monoclinic zirconia in P2₁/c, point defect Os_{Zr}, charge -3, spin 1/2, about C1 symmetry, nucleus: Zr with 7 O at 2.06 to 2.22 Å, 3.55 Å from the atom with the most spin; HSE (remark: hardly checked against measurements for such a metal; this charge is never the stable one; the isotropic part is numerically unsure by about 3 MHz; the isotropic part lacks core polarization); ⁹¹Zr Fermi contact term A_iso -5.30 MHz